{"compound": "NaLi2YSb2", "space_group": "P-3m1", "method": "r2SCAN meta-GGA", "quadrupole coupling size (Sb) [MHz]": 15.5, "highest NQR line (Sb) [MHz]": 4.65}
{"compound": "Cs2CdBr2F2", "space_group": "I4/mmm", "method": "HSE06 hybrid DFT", "theoretical band gap [eV]": 4.56}
{"compound": "Rb2CeSb2O6", "space_group": "No. 12", "method": "HSE06 hybrid DFT", "theoretical least direct gap [eV]": 3.29, "theoretical band gap with spin-orbit coupling [eV]": 3.16, "theoretical least direct gap with spin-orbit coupling [eV]": 3.16}
{"compound": "MgWF6", "space_group": "No. 148", "method": "r2SCAN+U", "gap slope with pressure [meV/GPa]": 11.2, "theoretical gap slope with log volume [eV]": -0.19, "theoretical least direct gap slope with log volume [eV]": 0.06, "log moment slope with log volume": 0.00, "hydrostatic bulk modulus [GPa]": 17.1}